First-principles data

When FO47Sn16TcZr7 (No. 8) is calculated with PBE0, the density is 6.46 g/cm³ and the energy above competing phases is 122 meV/atom.